Computed values

Within r²SCAN, ScCoSb (F-43m) is found to have a K_0 of 93 GPa.

Within r²SCAN, Tm₃S₄ (C2/m) is found to have a K_0 of 75 GPa.

Within r²SCAN+rVV10, β-MnSe is found to have a K_0 of 54 GPa.

Within PBEsol, LiSr2AlSi2 (Ibam) is found to have a K_0 of 45 GPa.

Within r²SCAN+rVV10, CsSrAsSe₄ (P2₁) is found to have a K_0 of 17 GPa.

Within r²SCAN, K₂AgAlSb₂ (Ibam) is found to have a K_0 of 26 GPa.

Within r²SCAN+rVV10, Sr₄Sb₂Se (I-42d) is found to have a K_0 of 36 GPa.

Cs₃RbHf₂O₆ (Ama2) was studied in r²SCAN, where its K_0 equals 48 GPa.

Within r²SCAN+rVV10, PtScTe (P4/nmm) is found to have a K_0 of 82 GPa.

Within r²SCAN, PtHfO₄ (P2/m) is found to have a K_0 of 83 GPa.

Within r²SCAN, Mn₄AsTe₂ (I4/mmm) is found to have a K_0 of 18 GPa.

Sc7MoN8 (P4/mmm) was studied in PBEsol, where its K_0 equals 230 GPa.